{"formula": "Cm3SbO7", "sg": "Cmcm", "xc": "r2SCAN", "M_tot [μB per formula unit]": 0.00}
{"formula": "K2CmCl5", "sg": "Pnma", "xc": "r2SCAN+rVV10", "M_tot [μB per formula unit]": 0.00}
{"formula": "Rb3CmP2S8", "sg": "P21", "xc": "r2SCAN+rVV10", "M_tot [μB per formula unit]": 7, "saturation magnetization [T]": 0.22}
{"formula": "Li3CmAs2", "sg": "P-3m1", "xc": "r2SCAN", "M_tot [μB per formula unit]": 7, "saturation magnetization [T]": 0.75}
{"formula": "Cm2Ge2O7", "sg": "P1", "xc": "r2SCAN", "M_tot [μB per formula unit]": 0.00}
{"formula": "CmAtBr2", "sg": "C2/m", "xc": "r2SCAN+rVV10", "M_tot [μB per formula unit]": 0.00}
{"formula": "LuCo2CmO6", "sg": "Pmc21", "xc": "r2SCAN+U", "M_tot [μB per formula unit]": 0.00}
{"formula": "Ce5CmN6", "sg": "C2/m", "xc": "r2SCAN", "M_tot [μB per formula unit]": 3.71, "saturation magnetization [T]": 0.22, "electron spin polarisation at ε_F [%]": -70}
{"formula": "Sr2NiCmO6", "sg": "Fm-3m", "xc": "r2SCAN+U", "M_tot [μB per formula unit]": 6, "saturation magnetization [T]": 0.53}
{"formula": "CsCmTe2", "sg": "P63/mmc", "xc": "r2SCAN+rVV10", "M_tot [μB per formula unit]": 0.00}
{"formula": "K5CmO5", "sg": "C2/m", "xc": "r2SCAN", "M_tot [μB per formula unit]": 0.00}